DFT results

Mg/GaP(100) Schottky contact
functional: DFT (r2SCAN)
interfacial energy per unit area (γ$_{int}$): -0.00353 J/m²

InSb(110)/GaP(110)
functional: r2SCAN+rVV10 with HSE06 band edges
valence band discontinuity ΔE$_{v}$ (positive if higher in InSb): 0.464 eV
conduction band discontinuity ΔE$_{c}$ (positive if higher in InSb): -1.66 eV

I41/a ZrGeO4(001) on Fm-3m RbBr(100)
functional: r2SCAN+rVV10 with HSE06 band edges
valence band discontinuity ΔE$_{v}$ (positive if higher in ZrGeO$_{4}$): -1.16 eV
conduction band discontinuity ΔE$_{c}$ (positive if higher in ZrGeO$_{4}$): -0.700 eV

La$_{2}$O$_{2}$S(01$\bar{1}$1)/PrSF(001)
functional: r2SCAN+rVV10 with HSE06 band edges
remark: 4f levels left out
valence band discontinuity ΔE$_{v}$ (positive if higher in La$_{2}$O$_{2}$S): -0.324 eV
conduction band discontinuity ΔE$_{c}$ (positive if higher in La$_{2}$O$_{2}$S): 1.68 eV

Fm-3m Cu(100) on Cmcm Gd3NbO7(010)
functional: r2SCAN+rVV10
minimum interfacial distance: 2.14 Å
dipole-induced potential shift at the interface: 0.694 eV

junction between Si$_{1-x}$Ge$_{x}$ (x = 0.59375) and Si$_{1-x}$Ge$_{x}$ (x = 0.40625) on Si$_{0.5}$Ge$_{0.5}$(001)
functional: HSE06 with spin–orbit coupling
conduction band discontinuity ΔE$_{c}$ (positive if higher in Si$_{0.59375}$Ge$_{0.40625}$): -0.187 eV
valence band discontinuity ΔE$_{v}$ (positive if higher in Si$_{0.40625}$Ge$_{0.59375}$): 0.156 eV
computed energy gap of Si$_{0.40625}$Ge$_{0.59375}$: 0.955 eV
computed energy gap of Si$_{0.59375}$Ge$_{0.40625}$: 0.924 eV

Cs$_{2}$HgO$_{2}$(101) on a La$_{2}$GeI$_{2}$(0001) substrate
functional: r2SCAN+rVV10
ideal work of separation (W$_{sep}$): 0.190 J/m²
minimum interfacial distance: 3.77 Å
dipole-induced potential shift at the interface: -1.41 eV

NbC(100) on a Ca$_{3}$WO$_{6}$(010) substrate, fit 2
functional: r2SCAN+rVV10
minimum interfacial distance: 1.95 Å
dipole-induced potential shift at the interface: 0.383 eV

BaSrTi$_{2}$O$_{6}$(100) [perovskite (110)] on a Si(110) substrate, fit 2
functional: r2SCAN+rVV10
ideal work of separation (W$_{sep}$): 1.82 J/m²
minimum interfacial distance: 1.70 Å
dipole-induced potential shift at the interface: -1.38 eV

TbZn(110) on a BaAg$_{5}$(11$\bar{2}$1) substrate
functional: r2SCAN+rVV10
ideal work of separation (W$_{sep}$): 1.79 J/m²
minimum interfacial distance: 2.48 Å
contact potential across the interface: 0.325 eV

junction between Zn$_{x}$Mg$_{1-x}$Se (x = 0.75) and Ge$_{1-x}$Sn$_{x}$ (x = 0.125) on Ge$_{0.875}$Sn$_{0.125}$(110)
functional: HSE06 with spin–orbit coupling
valence band discontinuity ΔE$_{v}$ (positive if higher in Zn$_{0.75}$Mg$_{0.25}$Se): -1.90 eV
computed energy gap of Zn$_{0.75}$Mg$_{0.25}$Se: 2.47 eV
computed energy gap of Ge$_{0.875}$Sn$_{0.125}$: 0.246 eV

P63/mmc Mg(0001) on P42/mnm TaO2(101), fit 2
functional: r2SCAN+rVV10
ideal work of separation (W$_{sep}$): 1.28 J/m²
minimum interfacial distance: 2.04 Å
contact potential across the interface: 0.485 eV

Sb$_{2}$Te(0001) contact on KLaO$_{2}$(10$\bar{1}$4), fit 2
functional: r2SCAN+rVV10 with HSE06 band edges
remark: this method failed a lab check: a barrier's change between two metals on one substrate
electron barrier height: 3.87 eV
hole barrier height: 1.26 eV

Co(0001) on MgTiO3(0001) (ilmenite structure)
functional: r2SCAN+rVV10
remark: this method failed a lab check: a work of adhesion's change between two substrates
separation work: 0.850 J/m²
adhesion work (no more than twice the surface energy of the metal): 0.850 J/m²
wetting angle θ: 132 deg

Re(10$\bar{1}$0) on a CuGaTe$_{2}$(110) substrate
functional: r2SCAN+rVV10
minimum interfacial distance: 2.55 Å
dipole-induced potential shift at the interface: 0.371 eV

Zn(0001) on a Ni$_{3}$Sn$_{4}$(100) substrate, fit 2
functional: r2SCAN+rVV10
minimum interfacial distance: 2.33 Å

PtSn$_{2}$(110) on a Gd$_{2}$O$_{3}$(110) substrate
functional: r2SCAN+rVV10
minimum interfacial distance: 2.12 Å
dipole-induced potential shift at the interface: 1.65 eV

InGaSb$_{2}$(100) [zincblende (110)] on a BaF$_{2}$(110) substrate
functional: r2SCAN+rVV10
ideal work of separation (W$_{sep}$): 0.499 J/m²
minimum interfacial distance: 1.95 Å
dipole-induced potential shift at the interface: 2.59 eV

P-43m Cu3NbS4(100) on Fm-3m NaCl(100)
functional: r2SCAN+rVV10 with HSE06 band edges
valence band discontinuity ΔE$_{v}$ (positive if higher in Cu$_{3}$NbS$_{4}$): 2.45 eV
conduction band discontinuity ΔE$_{c}$ (positive if higher in Cu$_{3}$NbS$_{4}$): -1.65 eV

TlAgTe(100)/hexagonal MoTe$_{2}$(0001)
functional: r2SCAN+rVV10 with HSE06 band edges
valence band discontinuity ΔE$_{v}$ (positive if higher in TlAgTe): 0.556 eV
conduction band discontinuity ΔE$_{c}$ (positive if higher in TlAgTe): 0.227 eV

InGaAs$_{2}$(100) [zincblende (110)] on a ZrSe$_{2}$(0001) substrate
functional: r2SCAN+rVV10
ideal work of separation (W$_{sep}$): 0.249 J/m²
minimum interfacial distance: 3.18 Å
dipole-induced potential shift at the interface: -0.357 eV

CrBr$_{3}$(0001) on a SrSe(100) substrate
functional: r2SCAN+rVV10
ideal work of separation (W$_{sep}$): 0.277 J/m²
minimum interfacial distance: 3.74 Å
dipole-induced potential shift at the interface: 0.237 eV

CdTeI (space group No. 12)
functional: HSE06 with spin-orbit coupling where it matters, at 300 K
density of states effective mass for electrons m$_{de}$ with the HSE06 hybrid functional: 0.48 m0

InGaO$_{3}$(11$\bar{2}$0) on a BeTe(110) substrate
functional: r2SCAN+rVV10
ideal work of separation (W$_{sep}$): 1.30 J/m²
minimum interfacial distance: 1.51 Å
dipole-induced potential shift at the interface: -1.61 eV